Calculated properties

Zr3SSe3Te2 (No. 156), P incorporated on the Te sublattice (site 1 of 2), substituted fraction x = 1/8 by r2SCAN+SOC -> DOS within ~0.4 eV of EF 0.189 states/eV per atom
Mg2AuSn (P4/mmm), (110) surface, 6.9 Å film by HSE03+SOC (remark: doubtful: it includes the strain energy of another functional's geometry) -> surface energy γ 0.7 J m⁻²